DFT results

gas-phase dissociative electron attachment e⁻ + MoEtCl3 → MoCl3⁻ + C2H5 / B2GP-PLYP-D3(BJ)//ωB97X-D3(BJ) (remark: not checked against measurements) / thermochemical threshold energy at 0 K: -0.11 eV
SiOCH, modeled as methylated amorphous SiO<sub>2</sub> with 2.8 Si-CH<sub>3</sub> and 1.4 OH per nm², inhibitor layer of (diethylamino)trimethylsilane (bound by SiMe3(NEt2) + H* → SiC3H9* + C4H11N), 1.45 nm² supercell / ωB97M-V//r2SCAN+rVV10 (remark: r2SCAN+rVV10 missed its lab check on layers' densities and losses; another form might fill its gaps; one patch of a glass that a learned potential made; the slab may have a lower form) / saturation coverage (until sites run out or further molecules gain over 0.5 eV less than the first): 0.7 molecules per nm²
HfO<sub>2</sub>(-111) (monoclinic, hydroxylated, 2.3 terminal OH nm⁻² + 2.3 bridging OH nm⁻²), Cl atom (in Cl2Hf; bonded to Hf, and to Hf of the surface) of the adsorbed product of the step O-H* + O-HfCl3* → (O)2HfCl2* + HCl (earlier: HfCl4 binds at O-H and loses Cl as HCl), adsorbate coverage of 0.76 per nm² / HSE06 ΔSCF on r2SCAN+rVV10 geometries (remark: its lab check passed, but had no case like this; the product may have lower forms) / core-level Cl 2p3/2 binding energy (from the vacuum level of the adsorbate-free surface, calibrated to one measured line): 204.68 eV
rs-MgO (16-f.u. supercell, 6 Mg replaced with Be), minimum-energy configuration among those sampled, fully optimized, P1 symmetry, a ≤ b ≤ c in pseudocubic notation, monodomain, clamped-cell response at 0 K / DFT-PBEsol (remark: the same calculation in r2SCAN+rVV10 missed its lab check; the rock-salt cell is probably only metastable; the rock-salt cell is far from its ideal form; r2SCAN+rVV10 misses the rise in permittivity seen in real (Be,Mg)O films) / mean static permittivity: 11.4 / static permittivity along a: 8.00 / static permittivity along b: 7.01 / static permittivity along c: 19.2
amorphous In-Ga-Zn oxide (In:Ga:Zn = 1:3:2), Ga atom (bonded to 4 O at 1.84 to 1.87 Å), defect-free, quenched sample 7 / LAK on r2SCAN geometries (remark: such values missed their lab check; a learned potential made the glass) / quadrupole coupling C_Q of ⁷¹Ga: -7.9 MHz
amorphous InGaZnO<sub>4</sub> quenched at 3 K/ps, Ga atom (bonded to 4 O; 3.21 Å from the defect) at interstitial H (charge -1; as a hydroxyl; nearest metals Ga at 2.4 Å, In at 2.7 Å, Ga at 2.7 Å, In at 2.9 Å and Ga at 3.2 Å) / HSE06 on r2SCAN geometries (remark: such values missed their lab check; a learned potential made the glass; it may ionize in a larger cell; metals trap two of the electrons, and in HSE06 such forms are almost never as stable as charge +1) / quadrupole coupling C_Q of ⁷¹Ga: 12.3 MHz
polar Pca2₁ phase of HfO<sub>2</sub> with 6.25 cat.% La and 6.25 cat.% Ta, stress-free, single Hf<sub>28</sub>La<sub>2</sub>Ta<sub>2</sub>O<sub>64</sub> special quasirandom structure, collective polarization reversal through the nonpolar tetragonal intermediate / DFT-PBEsol (remark: not checked against measurements) / switching barrier: 54.6 meV per formula unit / energy of the reversed state relative to the start, with the dopants left in place: -5.7 meV per formula unit / spontaneous polarization (half the charge switched along c): 52.2 μC/cm²
amorphous Ta2O5 with 4.7 OH per nm², dicarbonyl(cyclopentadienyl)(ethyl)ruthenium adsorbed, 1.27 nm² cell / optB88-vdW//r2SCAN+rVV10 (remark: not checked against measurements; one patch of a glass that a learned potential made; the slab has a lower form) / molecular adsorption energy (negative if bound): -1.30 eV
the transition state for diffusion of F into the Al-terminated γ-TiAl(110) surface, indices of the four-atom cell, 1.5 F atoms/nm², between its most stable site up to 2.15 Å deep and that 2.15 to 5 Å deep / rev-vdW-DF2 / height of F above the clean surface's top atoms: -3.52 Å / distance from F to the nearest Al: 1.80 Å / distance from F to the nearest Ti: 2.03 Å / Bader charge of F: -1.00 e
Zr at the fcc Cu Σ5 (310)[001] symmetric tilt GB, one impurity atom per 0.81 nm² / DFT-r2SCAN (remark: this method missed its lab check) / segregation energy from a substitutional site in bulk Cu (negative if bound) (most stable site): -1.71 eV
polar o-HfO<sub>2</sub> with 3.12% of the cations replaced by Mg and 1.56% of the O sites left vacant as compensation, single-domain (111) epitaxial film at +3% in-plane biaxial strain, single Hf<sub>31</sub>MgO<sub>63</sub> SQS, 1 ∥ long axis, 3 ∥ polarization defined relative to the fluorite phase / r2SCAN+rVV10 (remark: functionals disagree widely) / clamped-ion piezoelectric constant e33: 0.55 C/m² / internal-strain part of the piezoelectric constant e33: -2.00 C/m²
Ti(OiPr)4 adsorbed on bare β-Ga2O3(010), coverage 0.49 per nm², intact / ωB97M-V//r2SCAN+rVV10 (remark: not checked against measurements; the surface is metastable, as it has a lower form) / adsorption energy (negative if bound): -5.05 eV
Bi<sub>2</sub>Pd<sub>3</sub>S<sub>2</sub> [I2<sub>1</sub>3], r²SCAN geometry / r2SCAN + Boltzmann transport with a constant mean free path (remark: this method missed its lab check) / apparent carrier density from the size of the mean Hall coefficient at 295 K: 1.29 ×10²² cm⁻³ / Hall mobility at 295 K per nm of mean free path: 1.64 cm²/(V s)
a-Si<sub>3</sub>N<sub>4</sub> with 4.3 NH<sub>2</sub>/nm² and 4.3 NH/nm², reaction N-H* + HfI4 → N-HfI3* + HI at a full inhibitor layer of acetylacetone (enol) (bound by Hacac + NH2* → C5H7O2* + NH3; 3.4 per nm²), less one molecule per cell,, 1.16 nm² supercell / optB88-vdW//r2SCAN+rVV10 (remark: not checked against measurements; its edge-sharing tetrahedra may be unusually reactive; one patch of a glass that a learned potential made; the slab has a lower form) / reaction energy (from the separated reactants to the separated products): 0.11 eV
bare, unpassivated (100) MgO, surface Mg atom (bonded to 5 O, and to F of the adsorbate; 0.2 Å above the adsorbate-free surface's top heavy atom) beside reacted HF (split into F (on Mg) and H (on O)), adsorbate coverage of 0.71 per nm² / PBEsol ΔSCF on r2SCAN+rVV10 geometries (remark: its lab check passed, but had no case like this; other products may be lower) / core-level Mg 2p3/2 binding-energy shift (relative to the substrate's own line): 0.61 eV
H<sub>2</sub>O* dissociation to OH* + H* on F/Ir(111) with 13.6 F atoms/nm², surface cell area 1.03 nm² / optB88-vdW//rev-vdW-DF2 (remark: not checked against measurements) / reaction energy (each species adsorbed separately): 1.37 eV